* TaPd2Ga [P4/mmm]: PBEsol elastic tensor component C13 177.6 GPa, elastic tensor component C33 241.9 GPa, elastic tensor component C44 103.0 GPa, intraband plasma frequency ω_p (isotropic average) 6.009 eV, unscreened plasma energy in the basal plane 6.258 eV, orientationally averaged ρλ figure of merit 8.735 10⁻¹⁶ Ω m²
* rhombohedral InAl₆P₇ [R3m, rhombohedral]: PBEsol transverse wave speed c_T in a polycrystalline solid 3.946 km/s, θ_D from elastic constants 473.6 K